DFT results

At the r²SCAN level, V$_{4}$SiC$_{2}$S in P-6m2, #187 shows an interband ε2 (0.5 eV) of 70, an interband ε2 (0.75 eV) of 43, an interband ε2 (1 eV) of 53, an interband ε2 (1.25 eV) of 45, an interband ε2 (1.5 eV) of 25 and an interband ε2 (2 eV) of 18.

According to r²SCAN, Sr$_{2}$Ni$_{4}$ZnAs$_{3}$ in P-4m2, #115 has an interband ε2 (0.5 eV) of 39, an interband ε2 (0.75 eV) of 26, an interband ε2 (1 eV) of 23, an interband ε2 (1.25 eV) of 20, an interband ε2 (1.5 eV) of 16 and an interband ε2 (2 eV) of 12.